| formula | symmetry | case | functional | remark | surface energy γ [J/m^2] |
|---|---|---|---|---|---|
| (100)-oriented Sn$_{27}$O$_{52}$ surface | No. 10 | - | r2SCAN | - | 0.62 |
| Bi4CuSnIr7Te3Se8 | R3 | (01-12) surface | r2SCAN | may be polar | 0.92 |